crystal & space group & method & result \\
\hline
Ba4IrAu & C2/c, monoclinic & r2SCAN+rVV10 & average QTAIM charge of Ba 0.84 e; average QTAIM charge of Ir -1.97 e; average QTAIM charge of Au -1.38 e \\
Fe5NiRh2 & I4/mmm, tetragonal & r2SCAN & average QTAIM charge of Fe 0.36 e; average QTAIM charge of Ni -0.37 e; average QTAIM charge of Rh -0.70 e \\
Sc4Pd3Al & P4/mmm & r2SCAN & average QTAIM charge of Sc 1.54 e; average QTAIM charge of Pd -1.65 e; average QTAIM charge of Al -1.21 e \\
Y4AgGa3 & P4/mmm, tetragonal & r2SCAN & average QTAIM charge of Y 1.50 e; average QTAIM charge of Ag -1.34 e; average QTAIM charge of Ga -1.55 e \\
La6ZnN2 & I4/mmm, tetragonal & r2SCAN+rVV10 & average QTAIM charge of La 0.85 e; average QTAIM charge of Zn -1.54 e; average QTAIM charge of N -1.79 e \\
SrPt & Cmcm & r2SCAN & average QTAIM charge of Sr 1.35 e; average QTAIM charge of Pt -1.35 e \\
Ta2MnRu & P4/mmm, tetragonal & r2SCAN & average QTAIM charge of Ta 0.98 e; average QTAIM charge of Mn -0.52 e; average QTAIM charge of Ru -1.45 e \\
LaNi4Au & F-43m, cubic & r2SCAN & average QTAIM charge of La 1.40 e; average QTAIM charge of Ni -0.19 e; average QTAIM charge of Au -0.63 e \\
FeP4 & C2221 & r2SCAN & average QTAIM charge of Fe 0.35 e; average QTAIM charge of P -0.09 e \\
Y3C2 & R-3c & r2SCAN & average QTAIM charge of Y 1.63 e; average QTAIM charge of C -2.44 e \\
YNiRh2Ga4 & R-3m, rhombohedral & r2SCAN & average QTAIM charge of Y 1.67 e; average QTAIM charge of Ni -0.18 e; average QTAIM charge of Rh -1.00 e; average QTAIM charge of Ga 0.13 e \\
C16H28O2S2Si4 & P-1 & r2SCAN+rVV10 & average QTAIM charge of H 0.03 e; average QTAIM charge of Si 3.06 e; average QTAIM charge of C -0.64 e; average QTAIM charge of O -1.69 e; average QTAIM charge of S 0.22 e \\
Te3Se & P4/mmm, tetragonal & r2SCAN+rVV10 & average QTAIM charge of Te 0.10 e; average QTAIM charge of Se -0.31 e \\
Cd(O2)Cl2 & C2/m, monoclinic & r2SCAN+rVV10 & average QTAIM charge of Cd 1.21 e; average QTAIM charge of Cl -0.60 e; average QTAIM charge of O -0.01 e \\
SrLa2YCo & P4/mmm, tetragonal & r2SCAN & average QTAIM charge of Sr 0.89 e; average QTAIM charge of La 0.46 e; average QTAIM charge of Y 0.43 e; average QTAIM charge of Co -2.19 e \\
La8PdGe2 & C2/m & r2SCAN & average QTAIM charge of La 0.71 e; average QTAIM charge of Pd -1.91 e; average QTAIM charge of Ge -1.90 e \\
La2Rh2Sn & C2/c, monoclinic & r2SCAN & average QTAIM charge of La 1.37 e; average QTAIM charge of Rh -1.16 e; average QTAIM charge of Sn -0.42 e \\
Ba2LaV3O11 & P2_1/c, monoclinic & r2SCAN & average QTAIM charge of Ba 1.69 e; average QTAIM charge of La 2.24 e; average QTAIM charge of V 2.23 e; average QTAIM charge of O -1.12 e \\
La3SnGe & Fmmm & r2SCAN & average QTAIM charge of La 1.10 e; average QTAIM charge of Sn -1.55 e; average QTAIM charge of Ge -1.76 e \\
Ba2AgSb & Fm-3m & r2SCAN+rVV10 & average QTAIM charge of Ba 1.25 e; average QTAIM charge of Ag -0.83 e; average QTAIM charge of Sb -1.66 e \\
Sc2ZrNi4Si4 & Immm, orthorhombic & r2SCAN & average QTAIM charge of Sc 1.57 e; average QTAIM charge of Zr 1.56 e; average QTAIM charge of Ni -0.58 e; average QTAIM charge of Si -0.59 e \\
Ba2Pd5Si4 & Cmce, orthorhombic & r2SCAN & average QTAIM charge of Ba 1.30 e; average QTAIM charge of Pd -0.74 e; average QTAIM charge of Si 0.27 e \\
Y2Al3Si & Pmm2 & r2SCAN & average QTAIM charge of Y 1.55 e; average QTAIM charge of Si -2.57 e \\
CaMn3Ga4O12 & Im-3 & r2SCAN+U & average QTAIM charge of Ca 1.63 e; average QTAIM charge of Mn 1.85 e; average QTAIM charge of Ga 2.03 e; average QTAIM charge of O -1.27 e \\
MnFe2F6 & P4_2/mnm, tetragonal & r2SCAN+U & average QTAIM charge of Mn 1.66 e; average QTAIM charge of Fe 1.61 e; average QTAIM charge of F -0.81 e \\
MnHfV2O6 & P1, triclinic & r2SCAN+U & average QTAIM charge of Mn 1.54 e; average QTAIM charge of Hf 2.66 e; average QTAIM charge of V 1.95 e; average QTAIM charge of O -1.35 e \\
Ba2MgAg & Amm2 & r2SCAN & average QTAIM charge of Ba 0.97 e; average QTAIM charge of Mg -0.14 e; average QTAIM charge of Ag -1.80 e \\
YNi5Al & Pnma, orthorhombic & r2SCAN & average QTAIM charge of Y 1.67 e; average QTAIM charge of Ni -0.64 e; average QTAIM charge of Al 1.54 e \\
NbMnAl2 & P4/mmm, tetragonal & r2SCAN & average QTAIM charge of Nb 0.08 e; average QTAIM charge of Mn -0.45 e; average QTAIM charge of Al 0.19 e \\
CaYAgS3 & C2/m, monoclinic & r2SCAN & average QTAIM charge of Ag 0.35 e; average QTAIM charge of Ca 1.56 e; average QTAIM charge of Y 2.02 e; average QTAIM charge of S -1.31 e \\
Pd2Au5Zn5 & C2/m, monoclinic & r2SCAN & average QTAIM charge of Pd -0.23 e; average QTAIM charge of Au -0.48 e; average QTAIM charge of Zn 0.57 e \\
Ca3Cu2In4 & C2/m & r2SCAN & average QTAIM charge of Ca 1.36 e; average QTAIM charge of Cu -0.67 e; average QTAIM charge of In -0.69 e \\